First-principles data

Compound & Space group & System & Theory & Remark & E$_{surf}$ [J/m²] \\
\hline
(1 0 0) PtAu surface & No. 65 & 5.6 Å thick layer & PET-MAD-S 1.6 (machine-learned potential) & - & 1.93 \\
(1 0 0) Zr$_2$VSi$_2$ surface & No. 127 & 6.6 Å thick layer & PBEsol & - & 2.60 \\
α-TeO2 & P41212 & (101) surface, 8.1 Å film & WC & doubtful: it includes the strain energy of another functional's geometry & 0.61 \\
(1 1 0) Zr$_4$TiN$_5$ surface & No. 87 & 15.1 Å thick layer & r2SCAN+SOC & doubtful: it includes the strain energy of another functional's geometry & 2.33 \\
(1 0 0) Ba$_2$CdB$_2$O$_6$ surface & No. 12 & 12.7 Å thick layer & r²SCAN & - & 0.81 \\
(11-20) Sc$_4$Pt$_2$AgZn surface & No. 166 & 11.6 Å thick layer & r²SCAN & - & 1.27 \\
(1 1 0) KIn$_2$ClBr$_2$ surface & No. 139 & 12.9 Å thick layer & optB86b-vdW & doubtful: it includes the strain energy of another functional's geometry & 0.15 \\
(0 0 1) BiF$_2$Cl surface & No. 63 & 7.2 Å thick layer & HSE06 & - & 0.20 \\